Computed values

| Crystal | Symmetry | Case | Theory | Remark | Result |
|---|---|---|---|---|---|
| PtCo4Ti | F-43m | - | r²SCAN | doubtful | lattice constant a 6.665 Å |
| TiSnSe4 | P-3m1 | Ta substituting for Ti, 1 in 6 | r²SCAN+D3(BJ) | - | lattice constant a 3.691 Å; lattice constant c 24.62 Å; mean distance from the doped site to its 6 nearest neighbours 2.602 Å; change in volume per atom 0.048 % |
| ST12 germanium | - | substitutional Be (Be_{Ge}) (site 2 of 2), sublattice concentration 1/24 | GGA-PBEsol | - | lattice constant a 5.922 Å; lattice constant c 6.748 Å; mean distance from the doped site to its 4 nearest neighbours 2.294 Å; change in volume per atom -2.881 % |
| MgCd2Zn5O8 | Pm | - | r²SCAN | - | lattice constant a 5.717 Å; lattice constant b 3.307 Å; lattice constant c 10.85 Å |